Calculated properties

m-HfO2, nearest-neighbor S_O–Ta_Hf pair | r²SCAN (remark: the host may rearrange around S_O–Ta_Hf(+7); S_O–Ta_Hf(+7) may not be converged; a level of S_O–Ta_Hf may be missing) | metastable ε(7+/6+) − Ev 0.51 eV